Computed values

Sr2PtAl [Amm2] by PET-MAD-S 1.6 (machine-learned potential) => formation enthalpy -0.7 eV/atom
Ba4H4IBr3 [I4mm] by PBEsol => softest optical mode frequency at q = 0 (negative if unstable) 57.72 cm-1, direction-averaged optical dielectric constant 4.327, isotropically averaged refractive index n(λ → ∞) 2.080, Δn (ne − no) -0.007